Simulation summary

At the r²SCAN level, CrCoAs2 (space group P-3m1) shows a colour CIELAB (L*) of 72, a colour CIELAB (a*) of 0.00, a colour CIELAB (b*) of 4 and a colour CIELAB (C*) of 4.

At the r²SCAN level, LaY2ScSe4 (space group P2/m) shows a states at the Fermi level of 0.59 per eV per atom.

According to r²SCAN, YIrB4 (space group I4/mmm) has a volume of 11.0 Å³ per atom.

At the r2SCAN+U level, NaFeP2O8 (space group P-1) shows a volume of 12.0 Å³ per atom.

At the r²SCAN level, Pt4AlSi3 (space group Pm) shows a permittivity at 633 nm (ε1) of 11 and a permittivity at 633 nm (ε2) of 15.

According to r2SCAN+rVV10, La3GaI3 (space group I4132) has a bulk modulus of 32 GPa.

At the r²SCAN level, SrBiGaO4 (space group Cmcm) shows a calculated band gap of 2.31 eV.

At the r2SCAN+rVV10 level, La4RhSe3 (space group Cmmm) shows a bulk modulus of 67 GPa.